Task: estimate the B3LYP-D4/C-PCM result for the second intermediate in the aqueous cleavage of the Si-N bond of SiF2-NH in the ring SiF2NH(SiH2NH) (a cluster model of silicon nitride) by F⁻ (3 further explicit waters, etchant at 1 mol/L, associative path; at this point: adduct).
Answer: silicon–nitrogen separation along the bond to the leaving group 1.722 Å

Q: What does B3LYP-D4/C-PCM give for the second transition state of Si-N bond rupture in the wet etching of SiCN by aqueous H₂PO₄⁻ (cluster model Si(CH₃)(OH)₂-NHSiH₃) (3 further explicit waters, etchant at 1 mol/L, associative path; at this point: Si-N breaks)?
A: The silicon–nitrogen separation along the bond to the leaving group is 2.288 Å and the imaginary frequency magnitude is 57 cm⁻¹.

Q: What does B3LYP-D4/C-PCM give for the first intermediate in the aqueous cleavage of the Si-N bond of Si(NH2)2-NH in the ring Si(NH2)2NH(SiH2NH)3 (a cluster model of silicon nitride) by HF2⁻ (3 further explicit waters, etchant at 1 mol/L, associative path; at this point: adduct)?
A: The silicon–nitrogen separation along the bond to the leaving group is 1.756 Å, the d(Si–F) of the new bond is 1.757 Å and the ∠(new ligand–central atom–leaving group) is 89 °.

Task: estimate the B3LYP-D4/C-PCM result for the fifth transition state in the aqueous cleavage of the Si-N bond of SiF2-NH in the ring SiF2NH(SiH2NH)2 (a cluster model of silicon nitride) by water (helped by H3PO4) (3 further explicit waters, etchant at 1 mol/L, associative path; at this point: Si-O breaks and 3 H transfers).
Answer: silicon–nitrogen separation along the bond to the leaving group 1.882 Å and imaginary frequency magnitude 51 cm⁻¹

Q: What does ωB97X-D3(BJ) give for TS(SiH₃N(CH₃)₂ + Si₂Cl₆ → SiH₃SiCl₃ + SiCl₃N(CH₃)₂, gas-phase silylation) (singlet path)?
A: The Si···N separation in the bond undergoing cleavage is 1.93 Å, the Si-N Mayer bond order (breaking bond) is 0.66, the breaking Si–Si bond length is 3.18 Å, the Mayer bond order of the breaking Si-Si bond is 0.18, the forming Si–Si bond length is 2.61 Å and the forming-bond Si-Si bond order (Mayer) is 0.60.

Task: estimate the B3LYP-D4/C-PCM result for the second intermediate in the aqueous cleavage of the Si-N bond of Si(NH2)2(OH)-NHSiH3 (a cluster model of silicon nitride) by H3PO4 (2 further explicit waters, etchant at 1 mol/L, associative path; at this point: adduct).
Answer: silicon–nitrogen separation along the bond to the leaving group 1.786 Å

Q: What does B3LYP-D4/C-PCM give for the first transition state in aqueous cleavage of the Si-N bond of Si(OH)₃-NHSi(NH₂)₃ (cluster model of silicon nitride) by HF with H₃O⁺ (3 further explicit waters, etchant at 1 mol/L, its parts already together, associative path; at this point: Si-F forms)?
A: The silicon–nitrogen separation along the bond to the leaving group is 1.742 Å, the imaginary frequency magnitude is 126 cm⁻¹, the length of the partially formed Si-F bond is 2.223 Å and the angle of the bond being formed to the leaving-group bond is 80 °.

Task: estimate the B3LYP-D4/C-PCM result for the third transition state in the aqueous cleavage of the Si-N bond of Si(NHSiH3)(OH)2-NHSiH3 (a cluster model of silicon nitride) by HF2⁻ (3 further explicit waters, etchant at 1 mol/L, associative path; at this point: Si-N breaks).
Answer: silicon–nitrogen separation along the bond to the leaving group 2.547 Å and imaginary frequency magnitude 113 cm⁻¹

Task: estimate the B3LYP-D4/C-PCM result for the second intermediate in the aqueous cleavage of the Si-N bond of SiF2-NH in the ring SiF2NH(SiH2NH)2 (a cluster model of silicon nitride) by water (helped by H3PO4) (3 further explicit waters, etchant at 1 mol/L, associative path; at this point: adduct).
Answer: silicon–nitrogen separation along the bond to the leaving group 1.726 Å, d(Si–O) of the new bond 1.802 Å and ∠(new ligand–central atom–leaving group) 88 °

Task: estimate the B3LYP-D4/C-PCM result for the intermediate in the aqueous cleavage of the Si-N bond of Si(OH)₃-NHSiF₃ (a cluster model of silicon nitride) by OH⁻ (3 further explicit waters, etchant at 1 mol/L, associative path; at this point: adduct).
Answer: silicon–nitrogen separation along the bond to the leaving group 1.845 Å

Task: estimate the B3LYP-D4/C-PCM result for the third transition state in the aqueous cleavage of the Si-N bond of SiF2-NH in the ring SiF2NH(SiH2NH) (a cluster model of silicon nitride) by HF2⁻ (3 further explicit waters, etchant at 1 mol/L, associative path; at this point: Si-N breaks).
Answer: silicon–nitrogen separation along the bond to the leaving group 2.530 Å and imaginary frequency magnitude 165 cm⁻¹

Q: What does B3LYP-D4/C-PCM give for TS1 of aqueous Si-N bond scission by H2O in the SiN cluster model SiF₃-NHSiH₃ (6 further explicit waters, in pure water, associative path; at this point: Si-O forms and H transfer) (remark: the vibrations don't confirm a saddle)?
A: The silicon–nitrogen separation along the bond to the leaving group is 1.662 Å, the imaginary frequency magnitude is 30 cm⁻¹, the length of the partially formed Si-O bond is 3.325 Å and the angle of the bond being formed to the leaving-group bond is 64 °.

Task: estimate the B3LYP-D4/C-PCM result for the first intermediate in the aqueous cleavage of the Si-N bond of Si(NH2)2(OH)-N(SiH3)2 (a cluster model of silicon nitride) by H3PO4 with H3O⁺ (3 further explicit waters, etchant at 1 mol/L, its parts already together, associative path; at this point: adduct).
Answer: silicon–nitrogen separation along the bond to the leaving group 1.749 Å

Task: estimate the B3LYP-D4/C-PCM result for the first intermediate in the aqueous cleavage of the Si-N bond of Si(NH2)2(OH)-N(SiH3)2 (a cluster model of silicon nitride) by HO2⁻ (keeping its O-O bond) (3 further explicit waters, etchant at 1 mol/L, associative path; at this point: adduct).
Answer: silicon–nitrogen separation along the bond to the leaving group 1.766 Å

Q: What does B3LYP-D4/C-PCM give for the second intermediate minimum on the reaction profile for Si–N scission by H₂F₃⁻ in the water-solvated silicon nitride model cluster Si(NH₂)(OH)₂-NHSiH₃ (3 further explicit waters, etchant at 1 mol/L, associative path; at this point: adduct)?
A: The silicon–nitrogen separation along the bond to the leaving group is 1.966 Å, the d(Si–F) of the new bond is 1.647 Å and the ∠(new ligand–central atom–leaving group) is 89 °.

Task: estimate the B3LYP-D4/C-PCM result for the third intermediate in the aqueous cleavage of the Si-N bond of Si(NH2)(OH)2-N(SiH3)2 (a cluster model of silicon nitride) by water (helped by NH3) (3 further explicit waters, etchant at 1 mol/L, associative path; at this point: adduct).
Answer: silicon–nitrogen separation along the bond to the leaving group 2.061 Å